Ta$_{3}$W$_{6}$NbMo$_{2}$ [Immm, orthorhombic] by HSEsol => volume 16.0 Å³ per atom
InAl$_{3}$B$_{2}$As$_{6}$ [P3m1, trigonal], at the lattice parameters of InAl$_{3}$B$_{2}$P$_{6}$ by DFT-HSE06 => calculated band gap 0.00 eV